Q: What does r2SCAN give for ZrTiSnO6 [No. 102]?
A: The formation energy from the elements is -2.9 eV atom⁻¹.

Task: estimate the r2SCAN result for Ba4PdZn3 [No. 25].
Answer: formation energy from the elements -0.3 eV atom⁻¹

Q: What does r2SCAN give for Y3Pt2Si2 [No. 63]?
A: The formation energy from the elements is -1.2 eV atom⁻¹.

Q: What does r2SCAN give for ZrPd2Pt8 [No. 12]?
A: The formation energy from the elements is -0.4 eV atom⁻¹.

Q: What does r2SCAN+rVV10 give for Y5ScSb6 [No. 12]?
A: The formation energy from the elements is -1.3 eV atom⁻¹.

Q: What does r2SCAN+rVV10 give for C22H32N6O6 [No. 2]?
A: The formation energy from the elements is -0.3 eV atom⁻¹.

Task: estimate the r2SCAN result for V5Ge [No. 65].
Answer: formation energy from the elements -0.2 eV atom⁻¹

Q: What does r2SCAN give for Sr2Cu3InGe4 [No. 115]?
A: The formation energy from the elements is -0.4 eV atom⁻¹.